Calculated properties

Calculations on the reaction C3H7Cl2Si* → C3H7* + Cl2Si* at a full inhibitor layer of trichloro(propyl)silane (bound by Si(nPr)Cl3 → SiC3H7Cl2* + Cl*; 2.0 per nm²) on bare Cu(111) (1.48 nm² cell) with optB88-vdW//r2SCAN+rVV10 (remark: r2SCAN+rVV10 missed its lab check on layers' densities and losses; the products may lie far above their lowest places) yield a ΔE_rxn to the adsorbed products of 1.52 eV.
With rev-vdW-DF2//r2SCAN+rVV10, we obtain for the ligand transfer F* + AlCl3 → Cl* + AlFCl2, which hands Cl to a top Hf atom (originally bonded to 5 F and 3 O) on F-terminated m-HfO₂(1̄11) (18.3 F nm⁻²) (1.31 nm² slab cell) (remark: not checked against measurements; other bonds change too; the starting site has a lower form; the surface is metastable, as it has a lower form) a reaction energy at infinite separation of both reactants and products of 0.18 eV.